Calculated properties

Heusler HfInPd2 | rVV10 | second-order elastic constant C44 65.29 GPa | Poisson's ratio (Hill) 0.383